Simulation summary

Ti5Pd in No. 65 (uniaxial strain ε = +3% along [100]) was studied in MACE-MPA-0 (machine-learned potential), where its strain energy equals 3.738 meV atom⁻¹ and its axial stress under uniaxial loading (tensile positive) equals 2.517 GPa.
Within PBEsol, huanzalaite (magnesium tungsten oxide) ([100]–[010] shear strain: +1.12%) is found to have a strain energy of 0.189 meV atom⁻¹ and a τ of 0.497 GPa.
GePTe3 in No. 148 (+3% equibiaxial strain in (0001)) was studied in rVV10, where its strain energy equals 11.19 meV atom⁻¹ and its average in-plane stress (tensile positive) equals 1.866 GPa.
Within LDA, hexagonal lanthana in No. 164 (uniaxially strained by +1.5% along [1-100], zero transverse strain) is found to have a strain energy of 2.216 meV atom⁻¹ and an axial stress under uniaxial loading (tensile positive) of 3.330 GPa.
Within rVV10, WMo3S6Te2 in P3m1 (+2.4% biaxial strain in the (0001) plane) is found to have a strain energy of 15.46 meV atom⁻¹ and an average in-plane stress (tensile positive) of 4.861 GPa.
NiAs-type MgTe in P63/mmc (+1.5% shear strain between [1-100] and [11-20]) was studied in LDA, where its strain energy equals 0.412 meV atom⁻¹ and its τ equals 0.352 GPa.
MgHgTe2 in No. 115 (+1% equibiaxial strain in (001)) was studied in PBEsol, where its strain energy equals 0.769 meV atom⁻¹ and its average in-plane stress (tensile positive) equals 0.361 GPa.
Within PBEsol, SnSiO4 in No. 65 ([001]–[010] shear strain: +3%) is found to have a strain energy of 2.252 meV atom⁻¹ and a τ of 2.414 GPa.
zinc-blende HgSe in F-43m (+1% biaxial strain in the (110) plane) was studied in BEEF-vdW, where its strain energy equals 1.074 meV atom⁻¹ and its average in-plane stress (tensile positive) equals 0.559 GPa.
Within MACE-MPA-0 (machine-learned potential), LaLuCu2O2Se2 in No. 99 (-2% equibiaxial strain in (100)) is found to have a strain energy of 5.249 meV atom⁻¹ and an average in-plane stress (tensile positive) of -2.375 GPa.
Ca2NI in No. 194 (+3% equibiaxial strain in (10-10)) was studied in r2SCAN, where its strain energy equals 13.76 meV atom⁻¹ and its average in-plane stress (tensile positive) equals 3.056 GPa.
Within PBEsol, SrZn2F6 in No. 162 (uniaxial strain ε = -1% along [1-100]) is found to have a strain energy of 0.259 meV atom⁻¹ and an axial stress under uniaxial loading (tensile positive) of -0.586 GPa.